* ZrPtGe₂ (space group Pmn2₁): PET-OMAD-S (machine-learned potential) modulus of rigidity (Hill average) 19.94 GPa, E_Hill 56.72 GPa, Poisson's ratio from the Hill-averaged bulk and shear moduli 0.423, longitudinal sound velocity vl (polycrystalline) 3.794 km/s, transverse elastic wave velocity in the polycrystal 1.389 km/s, θD from elastic constants 181.4 K
* NiIr3 (space group Pm-3m): MACE-MPA-0 (machine-learned potential) modulus of rigidity (Hill average) 165.2 GPa, E_Hill 426.7 GPa, highest Γ-point phonon frequency of the simulation cell 189.3 cm^-1, mixing energy relative to Ir and Ni in the Fm-3m structure 74.67 meV atom⁻¹, Poisson's ratio from the Hill-averaged bulk and shear moduli 0.292, longitudinal sound velocity vl (polycrystalline) 5.420 km/s